Calculations on brownmillerite Ca2Cr2O5 with r²SCAN+U yield an energy above hull (E_hull) of 157 meV per atom and a density of 3.98 g/cm³. Calculations on Y3CuSiSe7 [P63] (at 300 K) with DFT (r2SCAN) yield an a-axis lattice thermal conductivity of a single 100 nm grain of 1.1 W m-1 K-1, a lattice thermal conductivity κL of an individual 100 nm crystallite along the b axis of 1.1 W m-1 K-1 and a lattice thermal conductivity along the c axis within a single 100 nm grain of 1.1 W m-1 K-1.